DFT results

[DFT (r2SCAN)] CaYSeS [R3m], (11-20) face, slab thickness = 7.9 Å: mean NN distance = 2.737 angstrom, height difference between the highest and lowest nuclei in the film = 6.334 angstrom, minimum atomic pair distance r_min = 2.652 angstrom